Compound  Space group  Theory  Permittivity at 633 nm (ε1)  Permittivity at 633 nm (ε2)
Y2CuAg  P4/mmm  r²SCAN  -3.1  5.9